{"compound": "rubidium thallium indium chloride RbTlIn2Cl4", "space_group": "P2/m", "method": "OFR2", "remark": "doubtful", "me* [m_0]": 0.39}
{"compound": "Cs2Al2P2S", "space_group": "C2/m", "method": "r2SCAN meta-GGA", "me* [m_0]": 0.41}
{"compound": "Cd2 S2 Te3 Zn3", "space_group": "R3m", "method": "r2SCAN meta-GGA", "me* [m_0]": 0.13}
{"compound": "KTlS2", "space_group": "P-6m2", "method": "GGA-PBEsol", "me* [m_0]": 0.33}
{"compound": "Cl6 Pb1 Rb1 Sb1", "space_group": "P312", "method": "PBEsol+D3", "remark": "doubtful: it relaxed to a cell whose proportions differ from the given one's by over 8%", "me* [m_0]": 0.70}
{"compound": "silver gold lead oxide AgAuPbO2", "space_group": "C2/c", "method": "BEEF-vdW", "me* [m_0]": 0.49}
{"compound": "AgIrS2", "space_group": "R3m", "method": "r2SCAN+D3(BJ)-ATM", "me* [m_0]": 0.25}
{"compound": "CdZn4SSe4", "space_group": "R3m", "method": "HSE06 hybrid DFT", "me* [m_0]": 0.14}
{"compound": "C2 Si1 Ti1", "space_group": "Pmn21", "method": "GGA-PBEsol", "me* [m_0]": 0.53}
{"compound": "Cs2LiSb", "space_group": "F-43m", "method": "DFT-LDA", "me* [m_0]": 0.16}
{"compound": "indium gallium selenide InGaSe3", "space_group": "Cc", "method": "GGA-PBEsol", "me* [m_0]": 0.11}
{"compound": "magnesium mercury zinc sulfide MgHgZn3S5", "space_group": "R3m", "method": "SG4", "me* [m_0]": 0.16}
{"compound": "Ba2ZnSn", "space_group": "Fm-3m", "method": "HSE12+SOC", "remark": "doubtful: the gap is so narrow that the bands may be inverted", "me* [m_0]": 0.14}
{"compound": "Pb1 S2 Se2 Si1", "space_group": "C2", "method": "r2SCAN meta-GGA", "me* [m_0]": 0.55}
{"compound": "lithium cadmium bromide Li2CdBr4", "space_group": "P-42m", "method": "r2SCAN+D3(BJ)-ATM", "me* [m_0]": 0.36}
{"compound": "As2 Ba1 Bi1", "space_group": "C2/m", "method": "r2SCAN meta-GGA", "remark": "doubtful: the gap is so narrow that the bands may be inverted", "me* [m_0]": 0.31}
{"compound": "barium radium palladium oxide Ba3RaPd2O6", "space_group": "C2", "method": "r2SCAN+rVV10", "remark": "doubtful: the gap is so narrow that the bands may be inverted", "me* [m_0]": 0.46}
{"compound": "As2 B1 In4 P1 Sb2", "space_group": "Cm", "method": "HSE06 hybrid DFT", "me* [m_0]": 0.04}
{"compound": "ordered PbS0.25Se0.75", "space_group": "R3m", "method": "r2SCAN meta-GGA", "me* [m_0]": 0.39}
{"compound": "BiSb3S4Te2", "space_group": "Cm", "method": "r2SCAN+D3(BJ)", "me* [m_0]": 0.50}
{"compound": "Cd1 Cl2 F2 Rb2", "space_group": "I4/mmm", "method": "DFT-LDA", "me* [m_0]": 0.45}
{"compound": "Ga3 In2 P3 Se3", "space_group": "Pmm2", "method": "HSE06 hybrid DFT", "me* [m_0]": 0.14}
{"compound": "Cs3 Se1 Ta1 Te3", "space_group": "R3m", "method": "r2SCAN meta-GGA", "me* [m_0]": 1.00}
{"compound": "scandium gallium fluoride ScGaF6", "space_group": "R-3", "method": "DFT-LDA", "me* [m_0]": 1.55}
{"compound": "Br2 Cl1 H1 Rb4", "space_group": "P2/m", "method": "HSE06 hybrid DFT", "remark": "doubtful", "me* [m_0]": 1.27}
{"compound": "gold gallium sulfide AuGaS2", "space_group": "P42/m", "method": "r2SCAN meta-GGA", "me* [m_0]": 1.08}
{"compound": "Cs1 H6 In1 Li1 Rb1", "space_group": "P3m1", "method": "mBEEF", "remark": "doubtful: the cell isn't fully relaxed", "me* [m_0]": 0.47}
{"compound": "indium gallium aluminum antimonide InGa2AlSb4", "space_group": "P3m1", "method": "r2SCAN+D3(BJ)", "remark": "doubtful: the gap is so narrow that the bands may be inverted", "me* [m_0]": 0.08}
{"compound": "Al1 P1 S1 Si1", "space_group": "P3m1", "method": "DFT-LDA", "me* [m_0]": 0.47}
{"compound": "Cl1 I3 Rb2 Zn1", "space_group": "Immm", "method": "EV93", "me* [m_0]": 0.49}
{"compound": "Ba1 O1 Te1 Zn1", "space_group": "P63mc", "method": "r2SCAN+D3(BJ)", "me* [m_0]": 0.21}
{"compound": "potassium strontium oxide K2SrO2", "space_group": "P-3m1", "method": "GGA-PBEsol", "me* [m_0]": 0.31}